Computed values

We ran rVV10 on a sheet of Ti2S3Se and found that its formation energy is -1.25 eV per atom. When In3AsSb2 (Imm2) ((001)-plane biaxial strain: +2.25%, cell clamped out of plane) is calculated with r²SCAN+D3(BJ)-ATM, the energy relative to the unstrained cell is 10.56 meV/atom and the mean in-plane stress, positive in tension is 2.204 GPa. We ran r2SCAN on niobium dioxide (NbO2) (P42/mnm) (with the lattice vectors of RuO2) and found that its density of states within about 0.2 eV of the Fermi level is 0.651 states/eV per atom. When YPd2Si2 (I4/mmm) (with the lattice vectors of YNi2Si2) is calculated with r2SCAN, the density of states within about 0.2 eV of the Fermi level is 0.398 states/eV per atom.